DFT results

Crystal  Symmetry  Functional  Remark  Result
MoNi2Ta3  Fmm2, orthorhombic  r2SCAN  -  signed spin polarisation of the current (majority +, minority −) 0.00 %; smallest principal plasma frequency 3.06 eV; maximum plasma frequency over all directions 3.69 eV; ρ_0λ 13.8 10⁻¹⁶ Ω m²; best-axis ρλ product 12.3 10⁻¹⁶ Ω m²; (ρλ)_max (worst axis) 15.4 10⁻¹⁶ Ω m²
CdSeS  P213  r2SCAN  -  V/N 23.0 Å³/atom
W7Zn  Im-3m  r2SCAN  -  shear modulus μ 131 GPa; Young's modulus (Y) 342 GPa
BeNi2Si  P2_1, monoclinic  r2SCAN  -  magnetic moment 0.00 μ_B/atom
Sr16Ti6IrTaO32  P4/mmm  r2SCANh  -  calculated band gap including spin-orbit coupling 1.31 eV; mass per unit volume 5.59 g/cm3; energy relative to competing phases -4 meV per atom
SrSm3Si4  Cmcm  r2SCAN  4f moments left out  maximum magnetic moment on an individual atom 0.10 μB; magnetic polarization J 0.00 T; magnitude of the spin polarization at the Fermi level 0.00 %
Cs2CaF4  I4/mmm  r2SCAN  -  mass per unit volume 4.23 g/cm3; energy relative to competing phases -2 meV per atom; cohesion energy 4.49 eV atom⁻¹
cesium stannate  Cmc2_1, orthorhombic  r2SCAN  -  V/N 25.5 Å³/atom
O6ScTa2  P321, trigonal  r2SCAN  -  V/N 11.5 Å³/atom
SSeV  Imma, orthorhombic  r2SCAN  -  maximum magnetic moment on an individual atom 1.20 μB; magnetic polarization J 0.21 T; magnitude of the spin polarization at the Fermi level 80 %; energy advantage of parallel spin alignment over the best alternative arrangement 41 meV per magnetic atom
N3S2Sc6Tl2  P-3m1, trigonal  r2SCAN  -  magnetic moment 0.00 μ_B/atom
CuGe2N3 (110) surface  Cmc2_1, orthorhombic  PET-MAD, on structures that it relaxed and DFT didn't  on (110), with the saddle 1.41 eV below the gas  E_a(NH3(g) dissociative adsorption, MLIP//MLIP) 0.00 eV